Calculated properties

Ba2Ge3 (Imm2) by r2SCAN => resistivity times mean free path along worst axis 104 ×10⁻¹⁶ Ω m²
MgZnGa6 (P4/mmm) by r2SCAN => resistivity times mean free path along worst axis 8.79 ×10⁻¹⁶ Ω m²
Te3Se (Pmmn) by r²SCAN+rVV10 => resistivity times mean free path along worst axis 82.5 ×10⁻¹⁶ Ω m²
Sc3Ru2RhGa3 (P-62m) by r2SCAN => resistivity times mean free path along worst axis 20.1 ×10⁻¹⁶ Ω m²
Ta2W (I4/mmm) by r2SCAN => resistivity times mean free path along worst axis 9.80 ×10⁻¹⁶ Ω m²
HfFe4P2 (P42/mnm) by r2SCAN => resistivity times mean free path along worst axis 18.9 ×10⁻¹⁶ Ω m², spin polarisation of current 25 %
LaGaN (Cmcm) by r2SCAN => resistivity times mean free path along worst axis 127 ×10⁻¹⁶ Ω m²
η-MgZn2 (P63/mmc) by r2SCAN => resistivity times mean free path along worst axis 18.1 ×10⁻¹⁶ Ω m²
MgIn11 (P4/mmm) by r2SCAN => resistivity times mean free path along worst axis 11.8 ×10⁻¹⁶ Ω m²
BaAu12 (I4/mmm) by r2SCAN => resistivity times mean free path along worst axis 20.5 ×10⁻¹⁶ Ω m²
Pd3Pt4Zn (C2/m) by r2SCAN => resistivity times mean free path along worst axis 12.2 ×10⁻¹⁶ Ω m²
NaAgCl3 (R-3c) by r2SCAN => resistivity times mean free path along worst axis 31.5 ×10⁻¹⁶ Ω m²